Simulation summary

At the DFT (r2SCAN) level, tetragonal Ga3B2As5 in I-4m2, no. 119 (remark: without LO-TO splitting) shows a highest zone-center phonon of 614 cm-1.